DFT results

solid Mg(thf)(C5H5)2, crystalline molecular solid, C2/c symmetry, primitive-cell Z = 2 by rev-vdW-DF2 (remark: this method missed its lab check on differences between like compounds; probably too high, as the crystal has no thermal expansion or disorder; a very soft mode may overstate the entropy and pressure) -> ΔS$_{subl}$ (T = 298 K, P = 1 bar) 260 J/(mol K)
solid Ru(C17H29)(CO)2H (C17H29 has SMILES CC(C)c1c[c-](C(C)C)c(C(C)C)c1C(C)C), molecular crystal, space group C2/c, 4 formula units per primitive cell, an ordered model of a disordered crystal by rev-vdW-DF2 (remark: this method missed its lab check on differences between like compounds; probably too high, as the crystal has no thermal expansion or disorder) -> ΔS$_{subl}$ (T = 298 K, P = 1 bar) 238 J/(mol K)